Simulation summary

Sn2AlCl7 (space group P31m) was studied in rev-vdW-DF2, where its mean atomic volume equals 29.8 Å3/atom.

Within DFT-HSE06, rocksalt chromium(III) nitride (space group Fm-3m) is found to have a calculated band-gap energy of 1.47 eV.